DFT results

formula & symmetry & functional & net magnetic moment [μB per atom] \\
\hline
La-Ni-Rh compound LaNi$_2$Rh & R-3m, #166 & r²SCAN & 0.24 \\
Ti-Cu-In compound Ti$_3$Cu$_2$In$_2$ & Cmmm, #65 & r²SCAN & 0.00 \\
Fe3CoAs4 & Pm & r²SCAN & 0.00 \\
LiNiPt2O6 & C2/m & r2SCAN+U & 0.00 \\